DFT results

GGA-PBEsol predicts that Pd diffusion along the (10-12)[1-210] symmetric tilt grain boundary in hcp Ru (remark: the same calculation in r2SCAN missed its lab check) has a segregation energy from its most stable site in bulk Ru (negative if bound) of -0.30 eV. RPBE+D4 predicts that Ti diffusion along the coincidence interface of Ru(0001) with two sheets of graphene (matched at 13:16 surface cells, rotated by 13.9°, graphene strained by -1% and -1%) (remark: the same calculation in r2SCAN missed its lab check; an idealized interface; its electronic state is unsure; its dispersion energy is unsure) has a segregation energy from its most stable site in bulk Ru (negative if bound) of -0.64 eV.